Computed values

compound, system, method, d_NN(Cl–Zn) at q = +1 [angstrom], d_NN(Cl–Zn) at q = -1 [angstrom]
ZnSe, interstitial chlorine (Cl_i), r2SCAN, 2.29, 2.41